First-principles data

| formula | system | method | remark | isotropic part of the ¹¹⁵In hyperfine interaction [MHz] | axial hyperfine parameter b for indium-115 (with A∥ = a + 2b) [MHz] |
|---|---|---|---|---|---|
| bixbyite In2O3 | defect pair of a Mo-on-In substitution and F in an interstitial position (Mo_{In}–F_{i}), charge +1, spin 1/2, on the In site with 6 O at a mean 2.19 Å, about C1 symmetry, nucleus: In with 6 O at 2.12 to 2.25 Å, 3.37 Å from the atom with the most spin | DD-PBE0 on HSE06 geometries | the isotropic part lacks core polarization | 102 | 2.43 |
| InP (indium phosphide) | defect pair of a N-on-P substitution and a missing In atom (N_{P}–v_{In}), charge -2, spin 1/2, about Cs symmetry, nucleus: In with 4 P at 2.55 to 2.58 Å, 2.56 Å from the atom with the most spin, mean of 2 alike | r2SCAN on HSE06 geometries | the isotropic part lacks core polarization; in a test radical the isotropic part was over 25% off the all-electron value | -77.9 | -1.80 |